According to revPBE0, NbRuAs [F-43m, #216] (on the lattice of NbRuSb) has a computed direct band gap of 2.787 eV.
According to HSE12s, K2AgOI [P4/mmm] (on the lattice of K2NaOI) has a computed direct band gap of 2.689 eV.